Calculated properties

Formula  System  Functional  Remark  Initial-state Bader charge of Cu (no core hole) [e]  Bader charge on Cu in the core-hole state, including the charge of the hole [e]  CLS_max − CLS_min for Cu 2p3/2 over like atoms (initial state) [eV]
bare (111)-oriented copper surface  surface Cu atom (bonded to 9 Cu, and to I of the adsorbate; level with the adsorbate-free surface's top heavy atom; one of 8 alike) beside reacted GaI3 (split into GaI (on Cu) and 2 × I (on Cu)), adsorbed at a surface density of 1.14 × 10¹⁴ per cm²  r2SCAN on r2SCAN+rVV10 geometries  other products may be lower  0.06  0.56  0.12